{"compound": "Th4Mn6Ge4C3", "space_group": "Pmmm", "method": "r2SCAN", "volumetric mass density [g/cc]": 8.69, "signed distance to the hull of all other phases (positive above) [meV/atom]": 68, "cohesive energy per atom [eV/atom]": 5.27, "DOS at EF [per eV per atom]": 0.30}
{"compound": "tetragonal Ta8NbS", "space_group": "P4/nmm, tetragonal", "method": "r2SCAN+rVV10", "volumetric mass density [g/cc]": 14.81, "signed distance to the hull of all other phases (positive above) [meV/atom]": 1, "cohesive energy per atom [eV/atom]": 7.90, "DOS at EF [per eV per atom]": 0.98}
{"compound": "orthorhombic Hf3SnN", "space_group": "Cmcm, orthorhombic", "method": "r2SCAN", "volumetric mass density [g/cc]": 12.64, "signed distance to the hull of all other phases (positive above) [meV/atom]": 13, "cohesive energy per atom [eV/atom]": 6.48, "DOS at EF [per eV per atom]": 0.46}
{"compound": "Li3UN3", "space_group": "Pm-3m", "method": "PBE", "volumetric mass density [g/cc]": 5.96, "cohesive energy per atom [eV/atom]": 4.87}
{"compound": "tetragonal PbLa2Se4", "space_group": "I-42d, tetragonal", "method": "r2SCAN+rVV10", "volumetric mass density [g/cc]": 7.04, "signed distance to the hull of all other phases (positive above) [meV/atom]": 9, "cohesive energy per atom [eV/atom]": 5.06}
{"compound": "triclinic Li2VTeO6", "space_group": "P1, triclinic", "method": "r2SCAN+U", "volumetric mass density [g/cc]": 4.49, "signed distance to the hull of all other phases (positive above) [meV/atom]": 27}
{"compound": "trigonal FeRh8", "space_group": "P-3m1, trigonal", "method": "r2SCAN", "volumetric mass density [g/cc]": 11.92, "signed distance to the hull of all other phases (positive above) [meV/atom]": 46, "cohesive energy per atom [eV/atom]": 5.37, "DOS at EF [per eV per atom]": 1.21}
{"compound": "KCrTe2", "space_group": "R-3m", "method": "r2SCAN+rVV10", "volumetric mass density [g/cc]": 4.95, "signed distance to the hull of all other phases (positive above) [meV/atom]": -44, "cohesive energy per atom [eV/atom]": 3.23}
{"compound": "trigonal Zr3Cd2B4", "space_group": "P-3m1, trigonal", "method": "r2SCAN", "volumetric mass density [g/cc]": 7.04, "signed distance to the hull of all other phases (positive above) [meV/atom]": 19, "cohesive energy per atom [eV/atom]": 5.62, "DOS at EF [per eV per atom]": 0.22}
{"compound": "monoclinic BaBOF3", "space_group": "Cc, monoclinic", "method": "PBE", "volumetric mass density [g/cc]": 4.43, "signed distance to the hull of all other phases (positive above) [meV/atom]": -16, "cohesive energy per atom [eV/atom]": 5.75}
{"compound": "triclinic Co2O2(SO4)·3H2O", "space_group": "P1, triclinic", "method": "r2SCAN+rVV10", "volumetric mass density [g/cc]": 2.93, "signed distance to the hull of all other phases (positive above) [meV/atom]": 32, "cohesive energy per atom [eV/atom]": 4.14}
{"compound": "tetragonal NaTlF4", "space_group": "I4_1/amd, tetragonal", "method": "r2SCAN", "volumetric mass density [g/cc]": 6.52, "signed distance to the hull of all other phases (positive above) [meV/atom]": -37, "cohesive energy per atom [eV/atom]": 3.49}
{"compound": "orthorhombic beryllium tetraboride", "space_group": "Fmm2, orthorhombic", "method": "PBE", "volumetric mass density [g/cc]": 2.64, "signed distance to the hull of all other phases (positive above) [meV/atom]": 274, "cohesive energy per atom [eV/atom]": 5.48, "DOS at EF [per eV per atom]": 0.07, "expt.": "BeB4 (tetragonal): density = 2.57 g/cm³ (300 K, pycnometric)"}
{"compound": "MnI2", "space_group": "Pnma", "method": "r2SCAN+U+rVV10", "volumetric mass density [g/cc]": 5.07, "signed distance to the hull of all other phases (positive above) [meV/atom]": 27, "expt.": "MnI2 (CdI2 type, P-3m1): density = 5.01 g/cm³ (from X-ray lattice parameters, X-ray diffraction)"}
{"compound": "rhombohedral Eu2HCl4", "space_group": "R-3m, rhombohedral", "method": "r2SCAN", "volumetric mass density [g/cc]": 4.37, "signed distance to the hull of all other phases (positive above) [meV/atom]": 21, "cohesive energy per atom [eV/atom]": 4.04}
{"compound": "Os2Si3", "space_group": "P-3m1", "method": "r2SCAN", "volumetric mass density [g/cc]": 10.74, "cohesive energy per atom [eV/atom]": 6.22, "DOS at EF [per eV per atom]": 0.329, "expt.": "Os2Si3 (tetragonal): density = 11.12 g/cm³"}